Simulation summary

When Na$_2$S (disodium sulfide) (P4$_2$/mnm, no. 136) is calculated with r2SCAN+D3(BJ), the m$_e$* is 0.33 m_e.